1. zinc-blende GaP [F-43m], N migration by the interstitial mechanism, path: the lowest for long-range travel, charge 0: r2SCAN (remark: not checked against measurements) migration barrier at a hydrostatic volume change of -1.5% 1.413 eV, migration barrier at a hydrostatic volume change of +1.5% 1.426 eV, migration barrier at -2% biaxial strain in the (001) plane in the most favourable orientation 1.468 eV, migration barrier at +2% biaxial strain in the (001) plane in the most favourable orientation 1.455 eV, migration barrier at -1% strain under uniaxial stress along [110] in the most favourable orientation 1.459 eV, migration barrier at +1% strain under uniaxial stress along [110] in the most favourable orientation 1.429 eV